DFT results

compound  symmetry  method  La 5d PDOS per atom integrated over occupied states  mean energy of the filled lanthanum 5d states measured from the Fermi level [eV]  La 4f PDOS per atom integrated over occupied states  mean energy of the filled lanthanum 4f states measured from the Fermi level [eV]  Ni 3d PDOS per atom integrated over occupied states  mean energy of the filled nickel 3d states measured from the Fermi level [eV]
LaNi3Cu2  Cmmm  r²SCAN  2.5  -2.86  0.2  -1.84  8.9  -1.54